* Al/Ru-terminated RuAl(110) with H in a subsurface interstitial position, most favorable subsurface site in the 2.15–4.3 Å depth range for the most weakly adsorbed atom at a coverage of 10.5 H atoms per nm² (8 per supercell), the rest left on the surface: r2SCAN+rVV10 on rescaled rev-vdW-DF2 geometries (remark: the same calculation in rev-vdW-DF2 missed its lab check on pure metals; the slab may have a lower magnetic state) energy relative to H on the surface 0.93 eV
* hydrogen interstitial in the subsurface region of Rh(100), H coverage 10.4 atoms/nm² (6 per cell), most weakly bound atom at its most stable subsurface site within 2.15 Å of the surface, the rest staying adsorbed: BEEF-vdW on rescaled rev-vdW-DF2 geometries (remark: the same calculation in rev-vdW-DF2 missed its lab check on pure metals) energy relative to H on the surface 0.77 eV